Calculated properties

[DFT (r2SCAN)] zinc migration along a Σ5 [001](210) symmetric tilt grain boundary of bcc-Mo (remark: this method missed its lab check): substitutional zinc energy relative to the most stable zinc state there = 0.00 eV, relative stability of the Zn_Mo–V_Mo pair (energy above the most stable Zn state there) = 0.58 eV, ΔE of the Zn interstitial or interstitialcy vs. the most stable Zn configuration there = 1.33 eV
[DFT-PBEsol] Zn diffusion along the coincidence interface between Cu (111) and Ru (0001), domain matching at 13:12 surface unit cells, 16.1° twist, Ru carrying strains of -2.7% and -2.7% (remark: the same calculation in r2SCAN missed its lab check; an idealized interface): substitutional zinc energy relative to the most stable zinc state there = 0.00 eV, relative stability of the Zn_Cu–V_Cu pair (energy above the most stable Zn state there) = 0.86 eV, ΔE of the Zn interstitial or interstitialcy vs. the most stable Zn configuration there = 2.06 eV
[DFT-PBEsol] Zn diffusion along the coincidence interface of Cu(111) with C-terminated 3C-SiC(-1-1-1), surface cell ratio 13:9, misorientation 13.9°, ε1 = -1.4% and ε2 = -1.4% in SiC (remark: the same calculation in r2SCAN missed its lab check; an idealized interface): substitutional zinc energy relative to the most stable zinc state there = 0.00 eV, relative stability of the Zn_Cu–V_Cu pair (energy above the most stable Zn state there) = 0.54 eV
[DFT (r2SCAN)] Zn diffusion along the Σ17 (410)[001] symmetric tilt grain boundary in fcc Cu (remark: this method missed its lab check): substitutional zinc energy relative to the most stable zinc state there = 0.00 eV, relative stability of the Zn_Cu–V_Cu pair (energy above the most stable Zn state there) = 0.42 eV, ΔE of the Zn interstitial or interstitialcy vs. the most stable Zn configuration there = 0.35 eV